First-principles data

At the PET-OMAD-S (machine-learned potential) level, Ba$_{2}$Ca$_{2}$Au$_{4}$AsP$_{3}$ in Cm shows a transverse speed of sound in a polycrystal of 2.185 km/s and an elastic Debye temperature of 254.9 K.